| compound | system | theory | remark | calculated change in the band gap on doping (between the host-like band edges) [eV] |
|---|---|---|---|---|
| beta-Ga₂O₃ (C2/m) containing 3.2×10²¹ tin atoms per cubic centimeter in place of 8.33% of its gallium atoms | periodic neutral impurity centers of C1h symmetry, 6 O in the first coordination shell, pristine r2SCAN lattice vectors, non-SOC calculation | TASK on r2SCAN geometries | the same calculation in HSE06 missed its lab check | -0.253 |
| InGaZnO4 (R3m) with Ta on 6.25% of the Ga sites (7.7×10²⁰ cm⁻³) | crystal with Ga and Zn in separate layers, periodic array of neutral dopants, at the undoped r2SCAN lattice, no spin-orbit coupling | TASK on r2SCAN geometries | the same calculation in HSE06 missed its lab check | -0.025 |
| GaAs (F-43m) with Te on 1.56% of the As sites (3.4×10²⁰ cm⁻³) | periodic array of neutral dopants, at the undoped r2SCAN lattice, no spin-orbit coupling | DFT-r2SCAN | the same calculation in HSE06 missed its lab check | 0.013 |
| germanium (space group Fd-3m) with a substitutional carbon concentration of 1.4×10²¹ atoms/cm³ (3.12 at.%) | periodic charge-neutral doping, pristine r2SCAN lattice constants, SOC not included, using the L-valley conduction band edge | HSE06 on r2SCAN geometries | this method missed its lab check; other states lie between the host-like edges; the band edge that is followed isn't the host's outermost in this method | -0.119 |
| InAs (F-43m) with Y on 6.25% of the In sites (1.1×10²¹ cm⁻³) | periodic array of neutral dopants, at the undoped r2SCAN+rVV10 lattice, no spin-orbit coupling | HSE06 on r2SCAN geometries | this method missed its lab check | 0.338 |
| Se-doped InAs (F-43m, 6.25% of As sites substituted, 1.1×10²¹ cm⁻³) | non-SOC calculation, ordered array of charge-neutral dopants, undoped r2SCAN+rVV10 cell parameters | TASK on r2SCAN geometries | the same calculation in HSE06 missed its lab check | -0.024 |
| 4H-SiC (P63mc) with Al on 1.56% of the C sites (7.6×10²⁰ cm⁻³) | periodic array of neutral dopants, site beside 4 Si (hexagonal), at the undoped r2SCAN lattice, site symmetry 3m, no spin-orbit coupling | DFT-r2SCAN | not checked against measurements; another form is close in energy, and other methods may prefer it | 0.113 |
| β polymorph of Ga₂O₃ (C2/m) with 6.3×10²⁰ fluorine atoms per cm³ in place of 1.11% of its oxygen atoms | r2SCAN cell dimensions of the dopant-free crystal, periodic neutral dopants, site 3-fold coordinated by Ga (1 of these tetrahedral), local point group m, spin-orbit effects excluded | TASK on r2SCAN geometries | the same calculation in HSE06 missed its lab check; another form is close in energy, and other methods may prefer it | -0.054 |
| Si (Fd-3m) with Pb on 3.12% of the Si sites (1.5×10²¹ cm⁻³) | periodic array of neutral dopants, at the undoped r2SCAN lattice, no spin-orbit coupling | DFT-r2SCAN | the same calculation in HSE06 missed its lab check; other states lie between the host-like edges | -0.121 |
| β-Ga2O3 (C2/m) with H on 5.56% of the O sites (3.2×10²¹ cm⁻³) | periodic array of neutral dopants, site beside 3 Ga (1 of them tetrahedral), at the undoped r2SCAN lattice, site symmetry m, no spin-orbit coupling | HSE06 on r2SCAN geometries | not checked against measurements; another form is close in energy, and other methods may prefer it; its carriers are neither clearly free nor bound | 0.366 |
| Nb-doped ZnO (P63mc, 2.78% of Zn sites substituted, 1.2×10²¹ cm⁻³) | periodic array of neutral dopants, at the undoped r2SCAN lattice, site symmetry m, no spin-orbit coupling | HSE06 on r2SCAN geometries | this method missed its lab check; another form is close in energy, and other methods may prefer it | -0.074 |
| Ge (Fd-3m) with In on 3.12% of the Ge sites (1.4×10²¹ cm⁻³) | periodic array of neutral dopants, at the undoped r2SCAN lattice, no spin-orbit coupling, conduction band edge taken at L | TASK on r2SCAN geometries | the same calculation in HSE06 missed its lab check; the band edge that is followed isn't the host's outermost in this method | -0.113 |